Computed values

compound; system; functional; remark; result
Ga vacancy near the interface of amorphous Al2O3 on β-Ga2O3(-201); 2.3 Å into the β-Ga2O3 from interface 1; TASK; "one site in one model; the same calculation in HSE06 missed its lab check"; "transition level above valence band of β-Ga2O3 (-1/-2) 1.13 eV; transition level above valence band of β-Ga2O3 (-2/-3) 1.42 eV"
non-crystalline In–Ga–Zn oxide with [In]:[Ga]:[Zn] = 3:2:1; "O atom (bonded to 1 Ga and 2 Zn; 3.56 Å from the defect) at interstitial H (charge -1; as H on metal; nearest metals In at 1.8 Å, In at 1.9 Å, Zn at 3.0 Å, In at 3.2 Å and Ga at 3.2 Å)"; LAK on r²SCAN geometries; "such values missed their lab check; a learned potential made the glass; usually not the lowest form at this charge; includes a lasting rearrangement of the glass"; quadrupole coupling C_Q of ¹⁷O 4.26 MHz
adsorbed Zn 5-mer on O-modified Mo(110) (2×1 adlayer, θ = 1/2, threefold-coordinated sites); lowest form found, unreacted with the surface; GGA-PBEsol; "the same calculation in r2SCAN+rVV10 missed its lab check; a larger cell may hold a lower, longer shape; the flat form isn't level"; "binding energy per atom against isolated adatoms (positive if bound) 0.21 eV; energy per atom relative to the bulk metal 0.34 eV; binding energy per atom against free atoms (positive if bound) 1.25 eV; energy to split into adsorbed clusters of 3 and 2 atoms -0.05 eV"
clean m-ZrO2(-111); "surface Zr atom (bonded to 6 O, and to N of the adsorbate; 0.8 Å below the adsorbate-free surface's top heavy atom; one of 2 alike) beside intact adsorbed Zr(NMe2)4, coverage 0.75 per nm²"; r²SCAN+rVV10; at best metastable, as a reacted form is lower; "shortest bond length Zr-O 2.07 Å; longest bond length Zr-O 2.38 Å; bond length Zr-N (to the adsorbate) 2.31 Å"
indium zinc oxide (amorphous, 1 In per 5 Zn); "O atom (bonded to 2 In and 2 Zn; 2.53 Å from the defect) at an O vacancy (charge +2; the missing O was bonded to 4 Zn; nearest metals Zn at 1.9 Å, Zn at 2.2 Å, Zn at 2.5 Å, Zn at 2.5 Å and Zn at 3.3 Å)"; HSE06 on r²SCAN geometries; "such values missed their lab check; a learned potential made the glass; the sign means little, as η is near 1"; quadrupole coupling C_Q of ¹⁷O -1.80 MHz
reactant complex of the gas-phase abstraction Rh(EtCp)(cod) + H → Rh(cyclo[C(CH2CH2)CHCHCHCH])(cod) + H2; "doublet; cod: 1,5-cyclooctadiene"; ωB97X-D3(BJ); -; "entropy at 298 K and 1 bar relative to the separated reactants -83.4 J/(mol K); Rh-H distance (additional bond between the two reactants) 1.56 Å; Rh-H Mayer bond order (additional bond between the two reactants) 0.84; total Hirshfeld charge on the first reactant's atoms 0.09 e; net spin population on the first reactant's atoms 1.00"
bare cubic TaN(100); recoil ejection of N from the surface, kick 25° from the outward normal at a random open azimuth to the N atom, which has 5 N-Ta bonds to the surface and is outermost, 0.77 nm² cell at 0 K; PBEsol on r²SCAN geometries; not checked against measurements; frozen-atom removal energy (to take neutral N far away with every atom frozen) 8.16 eV
SiClI* on NiSi(010) (Ni/Si termination, cell with b < a < c); -; r²SCAN+rVV10//rev-vdW-DF2; the same calculation in rev-vdW-DF2 missed its lab check; formation energy (against HCl(g), SiH4(g), HI(g) and H2(g)) -3.31 eV